DFT results

Task: estimate the GGA-PBEsol result for beta-Sn (+1.5% uniaxial strain along [110]).
Answer: mean density of states in a window of roughly ±0.2 eV centred on EF 0.473 states/eV per atom, average vF 12.86 10⁵ m/s, directionally averaged bare plasma frequency 9.123 eV, ρ × λ (directional average) 8.293 10⁻¹⁶ Ω m², strain energy per atom 0.876 meV/atom and axial stress under uniaxial loading (tensile positive) 0.686 GPa

Q: What does LDA give for Zr3W [Pm-3n]?
A: The mean density of states in a window of roughly ±0.2 eV centred on EF is 1.330 states/eV per atom.

Q: What does N12 give for Pd3Se2 [R32]?
A: The mean density of states in a window of roughly ±0.2 eV centred on EF is 0.375 states/eV per atom.

Task: estimate the WC result for NbW2Si6 [C222].
Answer: mean density of states in a window of roughly ±0.2 eV centred on EF 0.248 states/eV per atom

Q: What does LDA (VWN) give for Ti2W3CN4 [P3m1]?
A: The mean density of states in a window of roughly ±0.2 eV centred on EF is 0.401 states/eV per atom.

Q: What does HLE17 give for Mg4CuTl [I422]?
A: The mean density of states in a window of roughly ±0.2 eV centred on EF is 0.370 states/eV per atom.

Q: What does r²SCAN give for CaCuIn5 [P4/mmm]?
A: The mean density of states in a window of roughly ±0.2 eV centred on EF is 0.390 states/eV per atom.

Q: What does WC give for Ir2MnAl [P4/mmm]?
A: The mean density of states in a window of roughly ±0.2 eV centred on EF is 0.639 states/eV per atom, the average vF is 2.800 10⁵ m/s, the spin polarization near the Fermi level is 86.95 % and the largest single-site spin moment (m_max) is 3.554 Bohr magnetons.